First-principles data

Within r²SCAN ΔSCF on r²SCAN+rVV10 geometries, a surface O atom (bonded to Si, and to Si of the adsorbate; accepting an H bond from O; 0.2 Å above the adsorbate-free surface's top heavy atom) beside the adsorbed product of the step O-H* + Si2Cl6 → O-Si(SiCl3)Cl2* + HCl (SiCl3 = trichlorosilyl) on α-quartz SiO2(0001) with a geminal silanol surface concentration of 9.7 × 10¹⁴ cm⁻² (coverage = 0.70/nm2) (remark: its lab check passed, but had no case like this; the product may have lower forms) is found to have an O 1s BE (vs. E_vac of the adsorbate-free surface, one-point calibration to experiment) of 538.27 eV, a ΔE_B(O 1s) relative to the substrate line of 0.26 eV, an O 1s initial-state shift vs. the substrate line of 0.54 eV and a final-state term of ΔE_B(O 1s) relative to the substrate peak of -0.28 eV. Within r²SCAN ΔSCF on r²SCAN+rVV10 geometries, a surface O atom (bonded to H and 3 Hf; 3.3 Å below the adsorbate-free surface's top heavy atom) beside reacted HCl (split into Cl (on Hf) and H (on O)) on amorphous HfO2 surface at a coverage of 6.7 F atoms per nm² (coverage = 0.84/nm2) (remark: its lab check passed, but had no case like this; one small patch, and a learned potential made the glass; the surface is metastable, as it has a lower form; other products may be lower) is found to have an O 1s BE (vs. E_vac of the adsorbate-free surface, one-point calibration to experiment) of 538.01 eV, a ΔE_B(O 1s) relative to the substrate line of 2.38 eV, an O 1s initial-state shift vs. the substrate line of 1.37 eV and a final-state term of ΔE_B(O 1s) relative to the substrate peak of 1.01 eV. A surface O atom (bonded to 2 Al, and to Ga of the adsorbate; accepting an H bond from O; 0.1 Å above the adsorbate-free surface's top heavy atom) beside the adsorbed product of the step O-H* + Ga2Cl6 → O-Ga2Cl5* + HCl on hydroxylated α-Al2O3(0001), with 15.3 bridging OH per nm² (coverage 0.73 per nm²) was studied in HSE06 ΔSCF on r²SCAN+rVV10 geometries (remark: its lab check passed, but had no case like this; the product may have lower forms), where its O 1s BE (vs. E_vac of the adsorbate-free surface, one-point calibration to experiment) equals 534.13 eV and its ΔE_B(O 1s) relative to the substrate line equals -0.02 eV. A surface O atom (bonded to 2 Ta; 2.0 Å below the adsorbate-free surface's top heavy atom) beside the adsorbed product of the step O-Zr(C5H5)(NMe2)2* + H2O → O-Zr(C5H5)(NMe2)(OH)* + HNMe2 (earlier: ZrCp(NMe2)3 binds at O-H and loses NMe2 as HNMe2) on amorphous Ta2O5 surface at a coverage of 4.7 OH per nm² (coverage = 0.79/nm2) was studied in r²SCAN ΔSCF on r²SCAN+rVV10 geometries (remark: its lab check passed, but had no case like this; one small patch, and a learned potential made the glass; the surface is metastable, as it has a lower form; the product may have lower forms), where its O 1s BE (vs. E_vac of the adsorbate-free surface, one-point calibration to experiment) equals 534.66 eV, its ΔE_B(O 1s) relative to the substrate line equals -0.57 eV, its O 1s initial-state shift vs. the substrate line equals -0.57 eV and its final-state term of ΔE_B(O 1s) relative to the substrate peak equals 0.00 eV. An O atom (in C4H10AlO; bonded to C and Al, and to Al of the surface) of reacted AlMe2(OiPr) (split into C4H10AlO (on Al and N) and CH3 (on Al)) on bare (10-10) face of AlN (coverage = 0.59/nm2) was studied in PBEsol ΔSCF on r²SCAN+rVV10 geometries (remark: its lab check passed, but had no case like this; other products may be lower), where its O 1s BE (vs. E_vac of the adsorbate-free surface, one-point calibration to experiment) equals 537.32 eV. Within r²SCAN ΔSCF on r²SCAN+rVV10 geometries, a surface O atom (bonded to H and Zn, and to Si of the adsorbate; donating an H bond to O; 0.7 Å above the adsorbate-free surface's top heavy atom) beside intact adsorbed SiH2Cl2 on hydroxylated wurtzite ZnO(0001), with 5.6 bridging OH per nm² (coverage 0.92 per nm²) (remark: its lab check passed, but had no case like this; the slab has an unscreened polarization field; the slab's own field lowers the top's lines by roughly 0.2 eV against the substrate's; at best metastable, as a reacted form is lower; a bond of the surface opens) is found to have an O 1s BE (vs. E_vac of the adsorbate-free surface, one-point calibration to experiment) of 534.89 eV, a ΔE_B(O 1s) relative to the substrate line of 1.62 eV and an O 1s initial-state shift vs. the substrate line of 0.43 eV. Within PBEsol ΔSCF on r²SCAN+rVV10 geometries, a surface O atom (bonded to 3 La, and to Mo of the adsorbate; 0.3 Å above the adsorbate-free surface's top heavy atom) beside intact adsorbed MoO2Cl2 on La2O3(0001) (hexagonal phase, clean surface) (coverage = 0.83/nm2) (remark: its lab check passed, but had no case like this; a little less sure, as it converged slowly) is found to have an O 1s BE (vs. E_vac of the adsorbate-free surface, one-point calibration to experiment) of 535.05 eV. An O atom (in CH3O3S; bonded to S; accepting an H bond from O; one of 2 alike) of the adsorbed product of the step OH* + MeSO3H → O3SMe* + H2O on OH-terminated β-Ga2O3(010) with 5.8 terminal and 5.8 bridging hydroxyls per nm² (coverage = 0.73/nm2) was studied in r²SCAN ΔSCF on r²SCAN+rVV10 geometries (remark: its lab check passed, but had no case like this; the product may have lower forms), where its O 1s BE (vs. E_vac of the adsorbate-free surface, one-point calibration to experiment) equals 536.94 eV, its ΔE_B(O 1s) relative to the substrate line equals 1.20 eV, its O 1s initial-state shift vs. the substrate line equals 0.02 eV and its final-state term of ΔE_B(O 1s) relative to the substrate peak equals 1.18 eV. Within HSE06 ΔSCF on r²SCAN+rVV10 geometries, a surface O atom (bonded to 3 In, and to C of the adsorbate; 0.1 Å above the adsorbate-free surface's top heavy atom) beside intact adsorbed acetylacetone (enol) on uncovered (111) face of In2O3 in its bixbyite form (coverage = 0.56/nm2) (remark: at best metastable, as a reacted form is lower) is found to have an O 1s BE (vs. E_vac of the adsorbate-free surface, one-point calibration to experiment) of 536.03 eV and a ΔE_B(O 1s) relative to the substrate line of 1.13 eV. Within HSE06 ΔSCF on r²SCAN+rVV10 geometries, a surface O atom (bonded to H and Ti, and to Al of the adsorbate; donating an H bond to O; level with the adsorbate-free surface's top heavy atom) beside intact adsorbed AlMe2Cl on (001)-oriented anatase TiO2 after surface hydroxylation (4.7 × 10¹⁴ terminal OH groups/cm²) (coverage = 0.78/nm2) (remark: its lab check passed, but had no case like this; the real surface's full reconstruction is left out; at best metastable, as a reacted form is lower) is found to have an O 1s BE (vs. E_vac of the adsorbate-free surface, one-point calibration to experiment) of 537.05 eV and a ΔE_B(O 1s) relative to the substrate line of 1.30 eV. A surface O atom (bonded to Ga, and to Mo of the adsorbate; 1.3 Å below the adsorbate-free surface's top heavy atom; one of 2 alike) beside the adsorbed product of the step O-H* + O-MoF5* → (O)2MoF4* + HF (earlier: MoF6 binds at O-H and loses F as HF) on amorphous InGaZnO4 surface at a coverage of 6.9 OH per nm² (coverage = 0.86/nm2) was studied in r²SCAN ΔSCF on r²SCAN+rVV10 geometries (remark: its lab check passed, but had no case like this; one small patch, and a learned potential made the glass; the surface is metastable, as it has a lower form; the product may have lower forms; less sure, as electrons probably drifted into a level that the hole pulls down), where its O 1s BE (vs. E_vac of the adsorbate-free surface, one-point calibration to experiment) equals 536.37 eV, its ΔE_B(O 1s) relative to the substrate line equals 1.82 eV and its final-state term of ΔE_B(O 1s) relative to the substrate peak equals 0.15 eV.